Measurements on CdSe (P63mc) find a bulk modulus of 53.2 GPa (ultrasonics).
Q: What does r²SCAN+SOC give for wurtzite CdSe (space group P63mc)?
A: The bulk elastic modulus is 51 GPa.

Task: estimate the SevenNet-l3i5 (machine-learned potential) result for Bi₃Sb₅ (space group R3m).
Answer: bulk elastic modulus 39 GPa

Q: What does PET-OMat-S (machine-learned potential) give for Hf3WFe8 (space group P3m1)?
A: The bulk elastic modulus is 123 GPa.

Q: What does GGA-PBE give for In₂GaAsSb₂ (space group P3m1)?
A: The bulk elastic modulus is 42 GPa.

Measurements on PbTi0.5Zr0.5O3 (alloy) find a bulk modulus of 76 GPa (ceramic, sample possibly porous).
Q: What does MACE-MPA-0 (machine-learned potential) give for ordered PbTi₀.₅Zr₀.₅O₃ (space group Amm2) (remark: doubtful: it relaxed to a cell whose proportions differ from the given one's by over 8%)?
A: The bulk elastic modulus is 65 GPa.

Q: What does r²SCAN give for SrScGeH (space group P-6m2)?
A: The bulk elastic modulus is 54 GPa.

Task: estimate the SevenNet-l3i5 (machine-learned potential) result for PbTiO2Se (space group P4/mmm).
Answer: bulk elastic modulus 101 GPa

Task: estimate the GGA-PBE result for CoAgSn2 (space group P-3m1).
Answer: bulk elastic modulus 78 GPa

In experiments on NiAl (Pm-3m), the bulk modulus is 166 GPa.
Task: estimate the MEAM (force field) result for B2 NiAl (space group Pm-3m).
Answer: bulk elastic modulus 159 GPa

Task: estimate the LDA result for potassium phosphide (K₃P) (space group P6₃/mmc) (cell parameters taken from K₃As).
Answer: bulk elastic modulus 14 GPa

Task: estimate the SevenNet-l3i5 (machine-learned potential) result for PdRu3GeSi3 (space group Pm).
Answer: bulk elastic modulus 172 GPa

Task: estimate the GGA-PBE result for Al₃PAsSb (space group P3m1).
Answer: bulk elastic modulus 63 GPa